Computed values

1. RuPt8 in I4/mmm: r²SCAN μ_0M_s 0.47 T, spin polarization at the Fermi level 1 %
2. tetragonal PtCoV2H in P4/mmm, No. 123: r²SCAN μ_0M_s 0.009 T, spin polarization at the Fermi level -3 %
3. hexagonal Ta4FeSe8 in P6_3/mmc, No. 194: r²SCAN μ_0M_s 0.14 T, spin polarization at the Fermi level 1 %
4. monoclinic MnCr3Hf2 in C2/m, No. 12: r²SCAN μ_0M_s 0.008 T, spin polarization at the Fermi level -12 %